First-principles data

We ran LAK on r²SCAN geometries on an In atom (bonded to 6 O; 3.61 Å from the defect) at an O vacancy holding one H (charge +1; as H on metal; the missing O was bonded to 2 In and 1 Ga; nearest metals Ga at 1.9 Å, In at 2.0 Å, In at 2.4 Å, Ga at 3.3 Å and Zn at 3.4 Å) in amorphous InGaZnO4 (cooled at 3 K/ps) (remark: such values missed their lab check, which had only other elements; a learned potential made the glass) and found that its ¹¹⁵In nuclear quadrupole coupling constant (C_Q) is 211 MHz.
We ran HSE06 on r²SCAN geometries on an In atom (bonded to 6 O; 3.95 Å from the defect) at an O vacancy holding two H (charge +2; as one H on metal and a hydroxyl; the missing O was bonded to 2 Ga and 1 Zn; nearest metals Ga at 1.8 Å, Ga at 1.9 Å, Zn at 2.1 Å, Ga at 2.5 Å and Ga at 3.7 Å) in amorphous indium gallium zinc oxide with an atomic ratio of In:Ga:Zn = 2:1:1 (remark: such values missed their lab check, which had only other elements; a learned potential made the glass; the sign means little, as η is near 1) and found that its ¹¹⁵In nuclear quadrupole coupling constant (C_Q) is -193 MHz.
When an In atom (bonded to 6 O at 2.07 to 2.23 Å) in non-crystalline In-Ga oxide of metal composition In:Ga = 2:1 (defect-free, quenched sample 2) is calculated with LAK on r²SCAN geometries (remark: such values missed their lab check, which had only other elements; a learned potential made the glass; the sign means little, as η is near 1), the ¹¹⁵In nuclear quadrupole coupling constant (C_Q) is -159 MHz.
When an In atom (bonded to 6 O at 2.09 to 2.40 Å) in amorphous indium gallium zinc oxide with an atomic ratio of In:Ga:Zn = 5:1:3 (defect-free, quenched sample 4) is calculated with HSE06 on r²SCAN geometries (remark: such values missed their lab check, which had only other elements; a learned potential made the glass), the ¹¹⁵In nuclear quadrupole coupling constant (C_Q) is -308 MHz.